Computed values

crystal & case & theory & remark & result \\
\hline
reaction Ti(CH3NCH2)(N(CH3)2)3* → Ti(N(CH3)2)3* + CH3NCH2* on Si-terminated C49-TiSi2(021) (axes a < c < b) & - & RPBE//rev-vdW-DF2 & this method puts whole depositions too far uphill & energy of reaction with all species adsorbed separately -0.25 eV \\
silicon-rich hydrogenated amorphous silicon nitride (SiN:H) with 13% H (modelled as Si52N56H16) & reaction Si-Si + HF → Si-F + H-Si of one molecule with one Si-Si bond, at one 2.56 Å bond picked for a low transition state, with the attacked Si bonded to 1 H, 2 N and 1 Si, and the leaving Si to 1 N and 3 Si at angles of 89°, 118° and 126° to the bond & r2SCAN on r2SCAN+rVV10 geometries & the same calculation in r2SCAN+rVV10 missed its lab check on reaction energies; the glass is a bond-switching model & ΔE$_{rxn}$ (vs. free molecule + empty glass, negative = favourable) -0.97 eV \\